Simulation summary

| crystal | symmetry | system | functional | cell volume per atom [A^3/atom] |
|---|---|---|---|---|
| orthorhombic SnPbSeTe | Amm2, orthorhombic | ε_biax = -1% in the (010) plane | r²SCAN+rVV10 | 30 |
| triclinic W₂HgZn₃O₈ | P1, triclinic | uniaxial [001] strain of +2.4% | PET-MAD-S 1.6 (machine-learned potential) | 14 |
| tetragonal Hg₃BeTe₄ | I4̄2m, tetragonal | - | MS0 | 31 |
| tetragonal HgAg₂GeTe₄ | I4̄2m, tetragonal | - | HSE | 32 |
| trigonal Mo₃VN₄ | P3̄m1, trigonal | - | MACE-MPA-0 (machine-learned potential) | 10 |
| cubic double perovskite strontium aluminum niobate | - | - | GGA-PBEsol | 12 |
| monoclinic Sb₄O₂S₂TeSe | Cm, monoclinic | - | rVV10 | 25 |
| tetragonal In₂Cu₂AuPdZr₂ | P4̄m2, tetragonal | - | AM05 | 17 |